At the WC level, TiTaSi (titanium tantalum silicide) in #62 shows an electronic density of states near the Fermi level (within about 0.4 eV) of 0.579 states/eV per atom.

At the GFN1-xTB (tight binding) level, NbTi3O8 in P2/m (+1% biaxial strain in the (010) plane) shows an electronic density of states near the Fermi level (within about 0.4 eV) of 0.297 states/eV per atom, a strain energy of 1.070 meV atom⁻¹ and an average of the two in-plane principal stresses (tension taken as positive) of 2.122 GPa.

At the RPBE level, TaNbO4 (tantalum niobium oxide) in #14 shows an electronic density of states near the Fermi level (within about 0.4 eV) of 0.467 states/eV per atom.

At the DFT-r2SCAN level, HgBi2O6 (mercury bismuth oxide) in #136 (remark: doubtful) shows an electronic density of states near the Fermi level (within about 0.4 eV) of 0.167 states/eV per atom.

At the DFT-PBEsol level, Y2CoGa8 intermetallic in #123 (+2% uniaxial deformation along [001]) shows an electronic density of states near the Fermi level (within about 0.4 eV) of 0.371 states/eV per atom.

At the DFT-PBEsol level, AlTaTe4 (aluminum tantalum telluride) in #187 shows an electronic density of states near the Fermi level (within about 0.4 eV) of 0.635 states/eV per atom.

At the rev-vdW-DF2 level, HfZrTa2Se8 in P2/m (+3% biaxial strain in the (001) plane) shows an electronic density of states near the Fermi level (within about 0.4 eV) of 0.462 states/eV per atom, a strain energy of 18.00 meV atom⁻¹ and an average of the two in-plane principal stresses (tension taken as positive) of 3.950 GPa.

According to DFT (LDA), Ti6AlSiC4 in P-6m2 has an electronic density of states near the Fermi level (within about 0.4 eV) of 0.329 states/eV per atom.

At the DFT-PBE level, Li4Mn4PAs3 in #99 (remark: doubtful) shows an electronic density of states near the Fermi level (within about 0.4 eV) of 0.451 states/eV per atom.

According to r²SCAN+D3(BJ), Sn3Ge5 (tin germanide) in #6 (under 2 GPa pressure) has an electronic density of states near the Fermi level (within about 0.4 eV) of 0.044 states/eV per atom.

According to DFT-PBE, WAl5 intermetallic in #182 has an electronic density of states near the Fermi level (within about 0.4 eV) of 0.178 states/eV per atom, a Voigt–Reuss–Hill shear modulus of 100.8 GPa, an aggregate Young's modulus Y (VRH) of 239.1 GPa, an elastic modulus C11 of 246.8 GPa, an elastic modulus C12 of 61.69 GPa and an elastic modulus C13 of 59.94 GPa.

According to PW91, Sr3CdFe2O6 (strontium cadmium iron oxide) in #12 ((100) in-plane biaxial strain of +0.8%) has an electronic density of states near the Fermi level (within about 0.4 eV) of 0.286 states/eV per atom, a near-EF spin polarization of -54.59 %, a max. atomic spin moment ms of 3.128 μB, a strain energy of 1.257 meV atom⁻¹ and an average of the two in-plane principal stresses (tension taken as positive) of 1.727 GPa.